First-principles data

## gas-phase reaction HfCl3(Me-amd) → HfCl3 + Me-amd, Me-amd: N,N'-dimethylacetamidinato
a collision-limit estimate on CCSD(T)//PBE0-D3(BJ) results
remark: not checked against measurements; the program warned about an electronic state
upper bound on log10(k∞/s⁻¹) at 200 °C: -38.4
upper bound on log10(k∞/s⁻¹) at 300 °C: -28.4
upper bound on log10(k∞/s⁻¹) at 400 °C: -21.4